the reaction Ir(CH2CHCH2)(CO)3* → Ir(CO)3* + CH2CHCH2* on Ir(211)
functional: rev-vdW-DF2
remark: it probably has a faster way to split
d$_{TS}$(Ir-C), breaking bond: 2.60 Å
modulus of the imaginary harmonic frequency of the transition structure on a rigid slab: 136 cm-1
q$_{Bader}$(ads) at the TS: -0.41 e
zero-point energy contribution to the forward activation barrier: 0.00 eV